Task: estimate the DFT-r2SCAN result for the Ti_{Nb} defect in niobium metal (space group Im-3m) (108-site supercell).
Answer: magnetic moment of Ti 0.00 μB

Task: estimate the result of a collision-limit estimate on r2SCAN-D4//PBE0-D3(BJ) for the gas-phase reaction Ga(CF3)Cl2 → Ga(CF3)Cl + Cl (remark: not checked against measurements).
Answer: log10 of an upper bound on the high-pressure rate constant in s⁻¹ (200 °C) -27.3, log10 of an upper bound on the high-pressure rate constant in s⁻¹ (300 °C) -19.5 and log10 of an upper bound on the high-pressure rate constant in s⁻¹ (400 °C) -14.1

Task: estimate the r2SCAN + harmonic transition-state theory result for He migration by the interstitial mechanism in ScAl (space group Pm-3m) (remark: not checked against measurements; most of the impurity would be trapped at vacancies, so a measured diffusivity would be lower).
Answer: log10 of the diffusivity in m²/s (100 °C) -11.5, log10 of the diffusivity in m²/s (400 °C) -9.1, log10 of the diffusivity in m²/s (800 °C) -8.0, activation energy of diffusion (Arrhenius slope at 400 °C) 0.40 eV and log10 of the diffusion prefactor D0 in m²/s (400 °C) -6.1

Task: estimate the PBEsol ΔSCF on r2SCAN+rVV10 geometries result for a C atom (bonded to 3 H and N; one of 8 alike) of intact adsorbed Zr(NMe2)4 on Cu(111) (clean surface) (coverage 0.67 per nm²) (remark: its lab check passed, but had no case like this).
Answer: core-level C 1s binding energy (from the Fermi level, calibrated to one measured line) 285.46 eV

Q: What does DFT-r2SCAN give for Cu6Sn5 (space group C2/c) (η′-phase structure, axes b < c < a, β = 98°, in shear on (110) along [-110], other stresses relaxed)?
A: The true shear stress (at 1.4% shear strain) is 0.62 GPa, the true shear stress (at 3.5% shear strain) is 1.46 GPa, the true shear stress (at 7% shear strain) is 2.81 GPa, the true shear stress (at 10.5% shear strain) is 4.21 GPa, the true shear stress (at 14% shear strain) is 5.33 GPa and the true shear stress (at 17.5% shear strain) is 6.08 GPa.

Q: What does DFT-r2SCAN give for HfO2:Mg (Pca2₁, 6.25% cation-site substitution, 3.12% of O sites vacant for charge balance) ((001) film at -2% biaxial strain, one quasi-random Hf30Mg2O62 cell, uniform polarization reversal through the tetragonal structure) (remark: the same calculation in r2SCAN+rVV10 missed its lab check; the tetragonal structure is distorted; real films switch at far lower fields)?
A: The intrinsic coercive field from the path's steepest slope (forward) is 15.0 MV/cm and the intrinsic coercive field from the path's steepest slope (backward) is 13.1 MV/cm.

Task: estimate the PBEsol on HSE06 geometries result for the Mo_{Sn} defect in rutile stannic oxide (space group P42/mnm) (charge 0, spin 1, about C2h symmetry, nucleus: O with 2 Sn at 2.05 to 2.06 Å and 1 Mo at 2.06 Å, 2.06 Å from the atom with the most spin, mean of 2 alike) (remark: not a gapped ground state in this method).
Answer: isotropic ¹⁷O hyperfine coupling a -0.89 MHz, axial ¹⁷O hyperfine coupling b (A∥ = a + 2b) -1.25 MHz, quadrupole coupling eQVzz/h of ¹⁷O 4.73 MHz and net spin on the atom (in its Voronoi cell) 0.057 electrons

Task: estimate the DFT-r2SCAN result for In on Si's site in Pd2Si (space group P-62m) (the lowest of the inequivalent sites, rich limits set by the pure elements or spontaneous vacancies, ignoring other compounds) (remark: not checked against measurements).
Answer: solution energy (Pd-rich, In from bulk In) -1.65 eV and solution energy (Si-rich, In from bulk In) 0.43 eV

Task: estimate the DFT-HSE06 result for a Si dangling bond (backed by three O) with added F near the interface of SiO2 on Si0.5Ge0.5(001) strained to Si (3.2 Å into the amorphous SiO2 from interface 2) (remark: one site in one model; shallow levels aren't counted; a lower structure may be missing).
Answer: stable charge across the gap of Si0.5Ge0.5 0.00 e

Task: estimate the HSE06 ΔSCF on r2SCAN+rVV10 geometries result for an F atom (in F3S; bonded to S; F-S 1.73 Å; one of 2 alike) of reacted SF4 (split into CH3F3S (with CH3 from the slab, with no bond to the surface) and F (on Si)) on TMS-functionalized α-cristobalite SiO2(101) with 2.4 O-TMS and 2.4 OH per nm² (coverage 0.61 per nm²) (remark: not checked against measurements; one of several forms of this termination; other products may be lower).
Answer: core-level F 1s binding-energy shift (relative to F bonded to S in gaseous SF4, a mean over 4 such atoms) -4.03 eV

Task: estimate the TASK result for O on C's site near the interface of SiO2 on the polar faces of 4H-SiC (3.6 Å into the 4H-SiC from interface 2, the C face, (000-1), of 4H-SiC against SiO2, at a site bonded to 4 Si) (remark: one site in one model; the same calculation in HSE06 missed its lab check).
Answer: effective correlation energy U (charge +1) -0.91 eV

Task: estimate the HISS + transition-state theory with r2SCAN prefactors result for interstitial H in amorphous Ga-Zn oxide (Ga:Zn = 1:2) (156-atom sample no. 1) (remark: a learned potential made the glass; the activation energy is too high, to judge by measurements).
Answer: log10 of the diffusivity's Arrhenius prefactor in cm²/s (charge +1, 100 to 400 °C) -1.4

Task: estimate the RPBE + harmonic transition-state theory on rescaled r2SCAN geometries and vibrations result for diffusion of interstitial C in osmium (space group P63/mmc) (in the fastest direction, along [001]) (remark: the same calculation in r2SCAN missed its lab check on diffusivities).
Answer: log10 of the diffusivity in m²/s (100 °C) -24.8, log10 of the diffusivity in m²/s (400 °C) -16.5, log10 of the diffusivity in m²/s (800 °C) -12.7, activation energy of diffusion (Arrhenius slope at 400 °C) 1.36 eV and log10 of the diffusion prefactor D0 in m²/s (400 °C) -6.3

Task: estimate the harmonic transition-state theory on RPBE//rev-vdW-DF2 result for RhCl(CO)2* dissociation into RhCl(CO)* and CO* on Si-precovered Rh(211) (3.7 Si/nm²) (1.07 nm² cell) (remark: may be too fast, as any rise to the separated fragments isn't counted).
Answer: log10 of the reaction probability per collision from the gas (300 °C) 0.0

Q: What does harmonic transition-state theory on r2SCAN+rVV10//rev-vdW-DF2 give for the reaction RhCl(CO)2* → Rh(CO)2* + Cl* on Al/Rh-terminated RhAl(110) precovered with 5.9 Cl per nm² (1.01 nm² cell) (remark: the same calculation in rev-vdW-DF2 missed its lab check on clean surfaces' barriers; an adsorbed state may be short-lived; the saddle has no imaginary mode on a rigid slab; may be too fast, as any rise to the separated fragments isn't counted)?
A: The log10 of the forward rate constant in s⁻¹ (200 °C) is 12.1, the log10 of the forward rate constant in s⁻¹ (300 °C) is 12.1 and the log10 of the forward rate constant in s⁻¹ (400 °C) is 12.1.

Task: estimate the DFT-r2SCAN result for AlGaSSe2 monolayer (α-In2Se3 type, Se-Al-S-Ga-Se bottom to top) (the polar form is the one with its fourfold metal below, in the reversed form with its fourfold metal above, on the polar form's lattice) (remark: not checked against measurements; the polar form is unstable).
Answer: valence band maximum relative to the vacuum above -5.012 eV and conduction band minimum relative to the vacuum above -3.247 eV